| Formula | Symmetry | Functional | Electronic DOS at the Fermi energy [per eV per atom] |
|---|---|---|---|
| AgPd₅Zn₆ | Cmmm | r2SCAN | 0.24 |
| B₂CoMn | Pmn2₁ | r2SCAN | 0.27 |
| AgIn₃La | C2/m | r2SCAN | 0.39 |
| Ba₅In₂Sb | I4/mcm | r2SCAN | 0.54 |